Calculated properties

monoclinic HfO2, Al_{Hf}–Nb_{Hf} center, charge +1, spin 1/2, about C1 symmetry, nucleus: Nb with 7 O at 1.94 to 2.27 Å, part of the defect, 4.04 Å from the atom with the most spin by DD-PBE0 on HSE06 geometries (remark: not checked against measurements; a lower, rearranged state exists) → ⁹³Nb NQCC -84.6 MHz